Pd3Pb2Sb [P63/mmc], (10-13) surface
functional: r2SCAN+rVV10
surface energy: 0.87 J/m2

Mg$_4$RhGa$_3$ [Pmm2]
functional: r2SCAN, with independent particles
film's extinction coefficient k at 193 nm: 1.85
film's refractive index n at 193 nm: 0.54
thickness for an optical density of 3 at 193 nm: 64 nm

LaMn$_2$Si$_2$ [I4/mmm]
functional: r²SCAN
width of the hyperbolic range of photon energy: 0.00 eV
chroma C*: 4
lightness L*: 76
redness a*: -2
yellowness b*: 3
least plasma energy over polarisations: 2.21 eV

Pd$_4$GaSn [Pmn2$_1$]
functional: r²SCAN
density: 10.79 g/cm³
energy above competing phases: -1 meV/atom
cohesive energy: 4.34 eV/atom
states at Fermi level: 0.22 per eV per atom

GeSb$_4$Se$_7$ [P$\bar{3}$m1]
functional: HSE06+D3
calculated least direct gap: 0.11 eV
density: 6.23 g/cm³
energy above competing phases: 25 meV/atom

Y4Al4O11 [P1]
functional: r²SCAN
net moment: 0.00 μB/atom

strontium subnitride [R$\bar{3}$m]
functional: G0W0 from r2SCAN
narrowing of the bands at the Fermi level by G0W0 from r2SCAN: 1 %
occupied bandwidth by G0W0 from r2SCAN: 3.34 eV
quasiparticle weight Z at the Fermi level by G0W0 from r2SCAN: 0.60

Sc$_2$Ni$_4$Ga$_3$ [Cmce], (011) surface plane, no spin
functional: r²SCAN
work function: 4.17 eV

silicon ditelluride [P$\bar{3}$m1]
functional: LDA
calculated band gap: 0.00 eV

Ta$_5$Mn$_3$ [P$\bar{4}$m2], (100) surface plane
functional: r²SCAN
surface energy: 2.52 J/m2

Tl$_3$Cu$_3$Ta$_2$S$_8$ [C2]
functional: DD-r2SCANH with spin-orbit coupling
calculated band gap: 2.69 eV

ZrFe$_6$Ge$_4$ [R$\bar{3}$m], (10$\bar{1}$1) surface plane
functional: r²SCAN
work function: 3.94 eV